InGaZnO4 in a low-density amorphous state at 5.24 g/cm³, O atom (bonded to 3 In and 1 Zn; to 2 In and 1 Zn without the defect; 2.79 Å from the defect) at interstitial H (charge -1; as H on metal; nearest metals In at 1.8 Å, In at 2.8 Å, Ga at 3.0 Å, Zn at 3.2 Å and In at 3.3 Å) | HSE06 on r2SCAN geometries (remark: such values missed their lab check; a learned potential made the glass; usually not the lowest form at this charge; includes a lasting rearrangement of the glass) | quadrupole coupling C_Q of ¹⁷O 4.37 MHz